Simulation summary

According to PBEsol, MgCu<sub>3</sub>O<sub>4</sub> (Amm2) has a density of 4.882 g/cc, an average nearest-neighbor distance of 1.916 Å, an a of 3.192 Å, a b-axis lattice constant of 7.571 Å, a lattice parameter c of 7.851 Å and an average distance from the Cu site to its 4 nearest neighbors of 1.942 Å.